Calculated properties

AgMgGaTe3 (Cc) (wavelength: 213, thickness: 1200, diameter: 40, bias: 3, gap: HSE06, bands: semilocal) was studied in AMSET (on r²SCAN's bands), where its photodiode electron mobility μ_n equals 527.3 cm²/Vs and its hole mobility in the photodiode equals 77.3 cm²/Vs.

Within HSE06, monoclinic lithium chromium pyrophosphate (C2) (temperature: 300) is found to have a four-phonon scattering fraction for heat-carrying phonons at room temperature (BTE, HSE06) of 28.6 % and a Λ at κ_cum/κ_L = 0.5 (HSE06 phonon BTE, 300 K) of 13.3 nm.